Crystal & Symmetry & Case & Theory & Mean CLTE, 300 K to 1200 K (MD, universal potential) [×10⁻⁶ K⁻¹] & Thermal expansion anisotropy (max − min over the cell axes) from 300 K to 1200 K in MD with a universal interatomic potential [×10⁻⁶ K⁻¹] \\
\hline
orthorhombic SrTa$_{4}$O$_{11}$ & Cmmm & temperature: 1200 & PET-MAD & 3.9 & 7.5 \\